Simulation summary

Calculations on the reaction Ru(dmbd)(CO)3* → Ru(dmbd)(CO)2* + CO* on Ru(10-15) (dmbd: 2,3-dimethylbutadiene) with rev-vdW-DF2 (remark: this method puts whole depositions too far uphill; a bond is so stretched that an adsorbate may be little more than its pieces) yield a surface reaction energy ΔE, each adsorbate in its own cell of -1.10 eV.

Calculations on the reaction La-O + CH3OH → La-OCH3 + H-O of one molecule with one La-O bond in glassy La<sub>2</sub>Si<sub>2</sub>O<sub>7</sub> (arithmetic mean across 3 typical bonds) with PBE0-D3(BJ) on r2SCAN+rVV10 geometries (remark: the same calculation in r2SCAN+rVV10 missed its lab check on reaction energies; a learned potential made the glass; the search is unsure in glasses with a metal) yield a net reaction energy E<sub>rxn</sub> (reference: molecule in vacuum and empty glass matrix, negative values favorable) of 0.95 eV.

With optB88-vdW//rev-vdW-DF2, we obtain for SiH<sub>3</sub>Cl* dissociation to SiH<sub>2</sub>Cl* + H* on the Ru/Si termination of CsCl-type RuSi(110), Cl-precovered at 7.2 nm⁻² (periodic surface cell of 0.97 square nanometres) (remark: not checked against measurements; the layer rearranges into a higher form than its reference, and a lower one may exist) a surface reaction energy ΔE, each adsorbate in its own cell of -0.10 eV.

Calculations on the reaction Rh(cod)(Cp)* + O* → Rh(Cp)* + cyclo[CH(O)CH2CH2CHCHCH2CH2CH]* on Rh(100) (cod: 1,5-cyclooctadiene) with optB88-vdW//rev-vdW-DF2 (remark: this method puts whole depositions too far uphill) yield a surface reaction energy ΔE, each adsorbate in its own cell of -1.34 eV.

With rev-vdW-DF2, we obtain for the elementary step IrCl(CO)* → IrCl* + CO* on IrAl(110) (Al/Ir termination) precovered with 4.9 I per nm² (periodic surface cell of 1.02 square nanometres) (remark: this method puts whole depositions too far uphill) a surface reaction energy ΔE, each adsorbate in its own cell of -0.26 eV.

With rev-vdW-DF2//r2SCAN+rVV10, we obtain for the etch step (*O)SiF3 + H2O(g) → *OH + SiF3(OH)(g) (H2O breaking the last Si-O back bond; once the site has reacted with 2 HF; the site also has a dative bond to *NH2) on amorphous Si<sub>2</sub>N<sub>2</sub>O terminated with 1.7 NH<sub>2</sub>, 3.4 OH and 3.4 NH groups per nm² (reactive Si, pre-reaction bond lengths F 1.64, F 1.64, F 1.67, N 1.74, O 1.77 Å, 1.77 Å bond broken, 1.18 nm² supercell) (remark: not checked against measurements; its edge-sharing tetrahedra may be unusually reactive; one patch of a glass that a learned potential made; one site of one small amorphous model; other bonds change too; the reference surface relaxed to a lower form; the surface is metastable, as it has a lower form) a reaction energy from separated reactants to separated products of 0.05 eV, an energy of the adsorbed products relative to the separated reactants of -0.61 eV and a desorption energy E<sub>des</sub> of the volatile product of 0.66 eV.

With rev-vdW-DF2, we obtain for the reaction CCCH2CH2C(O)O* → CCCH2CHC(O)O* + H* on Ir(100) (remark: not checked against measurements) a surface reaction energy ΔE, each adsorbate in its own cell of 0.01 eV.

With r2SCAN+rVV10//rev-vdW-DF2, we obtain for dissociation of adsorbed N(CH<sub>3</sub>)<sub>2</sub> into CH<sub>3</sub>NCH<sub>2</sub>* and H* on Al-terminated NiAl(100) (remark: not checked against measurements) a surface reaction energy ΔE, each adsorbate in its own cell of -0.53 eV.

Calculations on the reaction Zr(CH3O)(MeCp)* → Zr(MeCp)* + CH3O* on Si-terminated ZrSi2(021) (axes c < a < b) with rev-vdW-DF2 (remark: this method puts whole depositions too far uphill) yield a surface reaction energy ΔE, each adsorbate in its own cell of -0.30 eV.

Calculations on the reaction Nb-O + HF → Nb-F + H-O of one molecule with one Nb-O bond in glassy Nb<sub>2</sub>O<sub>5</sub> (representative scissile bond of 2 Å, attacked Nb center 6-fold coordinated by O, departing O 2-fold by Nb with a bond angle of 163°) with r2SCAN on r2SCAN+rVV10 geometries (remark: the same calculation in r2SCAN+rVV10 missed its lab check on reaction energies; a learned potential made the glass; other bonds change too; the search is unsure in glasses with a metal; the attacked bond doesn't fully break) yield a net reaction energy E<sub>rxn</sub> (reference: molecule in vacuum and empty glass matrix, negative values favorable) of -0.67 eV.

Calculations on the reaction C2H5* + H* → C2H6(g) (recombinative desorption) at two top atoms that face each other across a trough (Ga-C2H5 and Sb-H) on otherwise adsorbate-free GaSb(110) surface (1.58 nm² simulation cell) with HSE06-D3(BJ)//r2SCAN+rVV10 (remark: not checked against measurements) yield a ΔE<sub>rxn</sub> (separated products) of -0.65 eV, an energy change of reaction up to the adsorbed products of -0.97 eV and a desorption energy of the gas-phase product of 0.32 eV.

With optB88-vdW//rev-vdW-DF2, we obtain for the reaction SiHC(CH3)(NCH3)2* → Me-amd* + SiH* on Ni/Si-terminated NiSi(010) (axes b < a < c) (Me-amd: N,N'-dimethylacetamidinate) (remark: not checked against measurements) a surface reaction energy ΔE, each adsorbate in its own cell of -0.99 eV.

Calculations on the reaction O-H* + Sn(NMe2)4 → O-Sn(NMe2)3* + HNMe2 (first ligand exchange) on hydroxylated m-ZrO<sub>2</sub>(-111) slab carrying 4.5 bridging OH groups per square nanometre (computational cell spanning 1.33 nm^2) with RPBE//r2SCAN+rVV10 (remark: not checked against measurements) yield a reaction energy from separated reactants to separated products of 0.31 eV, a reaction energy ΔE at the best site sampled, with reactants and products at infinite separation of -0.67 eV, a ΔE (separated reactants → adsorbed products, before desorption) of 0.94 eV and an E<sub>des</sub> of the gas-phase product of -0.63 eV.

Calculations on the reaction Ni(acac)2* → Ni(CH3C(O)CHC(CH2)O)(acac)* + H* on Al-terminated Ni2Al3(10-11) (acac: acetylacetonate) with rev-vdW-DF2 (remark: this method puts whole depositions too far uphill) yield a surface reaction energy ΔE, each adsorbate in its own cell of -0.09 eV.

Calculations on *CH<sub>3</sub>CH<sub>2</sub>OH → *CH<sub>3</sub>CH<sub>2</sub>O + *H over Pt(111) with rev-vdW-DF2 (remark: not checked against measurements) yield a surface reaction energy ΔE, each adsorbate in its own cell of 0.45 eV.

With r2SCAN+rVV10//rev-vdW-DF2, we obtain for the reaction C2* → 2 C* on Al-terminated D023-ZrAl3(110) (remark: not checked against measurements) a surface reaction energy ΔE, each adsorbate in its own cell of 0.22 eV.

Calculations on the reaction acac* → CH3CCHC(CH3)O* + O* on Al/Cu-terminated θ-CuAl2(101) (acac: acetylacetonate) with optB88-vdW//rev-vdW-DF2 (remark: not checked against measurements; the surface itself rearranges) yield a surface reaction energy ΔE, each adsorbate in its own cell of -0.95 eV.

With optB88-vdW//rev-vdW-DF2, we obtain for the step Mo((CH<sub>3</sub>)<sub>3</sub>CN)2(NH<sub>3</sub>)* -> Mo((CH<sub>3</sub>)<sub>3</sub>CN)2(NH<sub>2</sub>)* + H* on the Mo/N-terminated β-Mo<sub>2</sub>N(001) slab (remark: this method puts whole depositions too far uphill; the program warned about an electronic state) a surface reaction energy ΔE, each adsorbate in its own cell of -0.73 eV.

Calculations on H<sub>2</sub>O(ads) → OH(ads) + H(ads) on acetylacetonate-covered Mo(321) (1.8 ligands/nm²) (1.67 nm² cell, acac: acetylacetonate) with rev-vdW-DF2 (remark: not checked against measurements; the layer has a lower arrangement that the search missed) yield a surface reaction energy ΔE, each adsorbate in its own cell of -1.89 eV.

Calculations on the reaction AlMe2* → AlMe* + Me* (further dissociation; following AlMe3 → AlMe2* + Me*; the grafted Al is bonded to two Al of the surface) on uncovered Al(111) surface (1.10 nm² simulation cell) with r2SCAN+rVV10 (remark: not checked against measurements) yield an energy of reaction of 0.17 eV.

Calculations on the reaction Si-N + HBr → Si-Br + H-N of one molecule with one Si-N bond in amorphous Si<sub>52</sub>N<sub>56</sub>H<sub>16</sub> (a model of Si-rich SiN:H at 13 at.% H concentration) (one typical 1.75 Å Si–N bond, bonded neighbours: 1 H and 3 N for the target Si, 3 Si for the outgoing N, whose back-bonds lie at 108° and 133° to the bond) with PBE0-D3(BJ) on r2SCAN+rVV10 geometries (remark: the same calculation in r2SCAN+rVV10 missed its lab check on reaction energies; the glass is a bond-switching model) yield a net reaction energy E<sub>rxn</sub> (reference: molecule in vacuum and empty glass matrix, negative values favorable) of 0.07 eV.

With rev-vdW-DF2, we obtain for the reaction Si2H6* → 2 SiH3* on Co/Si-terminated CoSi(100) precovered with 8.5 Cl per nm² (1.17 nm² cell) (remark: not checked against measurements; the surface itself rearranges; it may split as it lands) a surface reaction energy ΔE, each adsorbate in its own cell of 0.27 eV.

Calculations on the reaction O-InEt2* + NH3 → O-InEt(NH2)* + C2H6 (co-reactant's ligand exchange; following O-H* + InEt3 → O-InEt2* + C2H6; the grafted In is bonded to one O and one OH of the surface) on hydroxylated α-cristobalite SiO<sub>2</sub>(101) (single silanols, 4.9 OH/nm²) (computational cell spanning 1.63 nm^2) with RPBE//r2SCAN+rVV10 (remark: not checked against measurements) yield a reaction energy from separated reactants to separated products of -0.81 eV, a reaction energy ΔE at the best site sampled, with reactants and products at infinite separation of -0.81 eV, a ΔE (separated reactants → adsorbed products, before desorption) of -0.62 eV and an E<sub>des</sub> of the gas-phase product of -0.19 eV.

Calculations on *CH<sub>3</sub>N(CH<sub>3</sub>)CH<sub>2</sub>CH(O)N(CH<sub>3</sub>)CH<sub>3</sub> → *CH<sub>3</sub>N(CH<sub>3</sub>)CH(O)CHN(CH<sub>3</sub>)CH<sub>3</sub> + *H over Co(0001) with r2SCAN+rVV10//rev-vdW-DF2 (remark: not checked against measurements) yield a surface reaction energy ΔE, each adsorbate in its own cell of 0.32 eV.

Calculations on SiBr<sub>2</sub>CH<sub>3</sub>* → CH<sub>3</sub>* + SiBr<sub>2</sub>* on Si-terminated Mo<sub>5</sub>Si<sub>3</sub>(110) with optB88-vdW//rev-vdW-DF2 (remark: not checked against measurements) yield a surface reaction energy ΔE, each adsorbate in its own cell of -0.14 eV.

Calculations on the etch step (*C)2(*CH)CH + NF2(g) → (*C)2(*CH)C• + NHF2(g) (NF2• taking H) on diamond(100)-(2×1), with one H on each dimer atom (lateral cell size: 1.01 nm²) with HSE06-D3(BJ)//r2SCAN+rVV10 (remark: not checked against measurements; the product is barely a minimum) yield an energy of the adsorbed products relative to the separated reactants of 0.93 eV and a desorption energy E<sub>des</sub> of the volatile product of 0.40 eV.

Calculations on the reaction OH* + aniline → NHPh* + H2O (surface group's replacement) on hexagonal La<sub>2</sub>O<sub>3</sub>(0001) hydroxylated to 10.0 OH/nm² (1.20 nm² simulation cell) with rev-vdW-DF2//r2SCAN+rVV10 (remark: not checked against measurements) yield an overall reaction energy at the best site found, separated reactants to separated products of 0.39 eV.

With r2SCAN+rVV10, we obtain for the reaction O-Hf(NMe2)3* + H2O → O-Hf(NMe2)2(OH)* + HNMe2 (co-reactant's ligand exchange; following O-H* + Hf(NMe2)4 → O-Hf(NMe2)3* + HNMe2; the grafted Hf is bonded to one O and one OH of the surface) on a-Ta<sub>2</sub>O<sub>5</sub> with 4.7 OH/nm² (1.27 nm² simulation cell) (remark: not checked against measurements; one patch of a glass that a learned potential made; other bonds change too; the starting surface has a lower form) a reaction energy from separated reactants to separated products of -1.31 eV, a reaction energy ΔE, separated reactants → adsorbed products (before desorption) of -1.80 eV and a desorption energy of the gas-phase product of 0.49 eV.

With rev-vdW-DF2, we obtain for the dissociation of adsorbed SiI<sub>3</sub>CH<sub>3</sub> into adsorbed SiI<sub>2</sub>CH<sub>3</sub> and I on Si/Ti-terminated C54 TiSi<sub>2</sub>(131) (a < b < c setting) (remark: not checked against measurements; an adsorbate has partly split) a surface reaction energy ΔE, each adsorbate in its own cell of -1.17 eV.

Calculations on the reaction N-SiHCl2* + NH2 → N-SiCl2* + NH3 (hydrogen abstraction by a radical; following N-H* + SiHCl3 → N-SiHCl2* + HCl; the grafted Si is bonded to one NH of the surface) on β-phase Si<sub>3</sub>N<sub>4</sub>(0001) at coverages of 6.0 NH<sub>2</sub> nm⁻² and 6.0 NH nm⁻² (computational cell spanning 1.50 nm^2) with r2SCAN+rVV10 (remark: not checked against measurements) yield a reaction energy from separated reactants to separated products of -0.83 eV, a ΔE (separated reactants → adsorbed products, before desorption) of -1.07 eV and an E<sub>des</sub> of the gas-phase product of 0.25 eV.

Calculations on the reaction Si-N + HBr → Si-Br + H-N of one molecule with one Si-N bond in SiOCN glass (H atomic fraction 11%, model stoichiometry Si<sub>40</sub>O<sub>40</sub>N<sub>18</sub>C<sub>10</sub>H<sub>14</sub>) (at a representative 1.78 Å Si–N bond, attacked Si coordinated by 1 O, 2 N and 1 C, leaving N by 3 Si at 109° and 126° to the bond) with rev-vdW-DF2 on r2SCAN+rVV10 geometries (remark: the same calculation in r2SCAN+rVV10 missed its lab check on reaction energies; the glass is a bond-switching model; the attacked bond doesn't fully break) yield a net reaction energy E<sub>rxn</sub> (reference: molecule in vacuum and empty glass matrix, negative values favorable) of 0.71 eV.

Calculations on the reaction Si3H8* → SiH3SiH2SiH2* + H* on Si-terminated tetragonal WSi2(112) precovered with 4.0 N(CH3)2 per nm² (1.24 nm² cell) with r2SCAN+rVV10//rev-vdW-DF2 (remark: not checked against measurements) yield a surface reaction energy ΔE, each adsorbate in its own cell of -0.73 eV.